When the polar Pca2₁ phase of ZrO2 with 3.12 cat.% Ca and compensating vacancies on 1.56% of O sites ((111) thin film, in-plane biaxial strain -1%, one Zr31CaO63 quasirandom supercell, homogeneous ferroelectric switching with the path passing through the tetragonal polymorph) is calculated with r²SCAN+rVV10 (remark: this method missed its lab check; real films switch at far lower fields), the theoretical intrinsic coercivity from the steepest slope of the polarization-reversal path, forward is 7.8 MV/cm and the homogeneous-switching coercive field from the path's steepest slope, backward is 6.0 MV/cm. We ran B2GP-PLYP-D3(BJ)//ωB97X-D3(BJ) on the gas-phase dissociative electron attachment e⁻ + Ni(acac)2 → Ni(acac)⁻ + acac (acac: acetylacetonato) (remark: not checked against measurements; a ground state's spin is unsure) and found that its thermodynamic energy threshold E_thr at 0 K is 2.98 eV.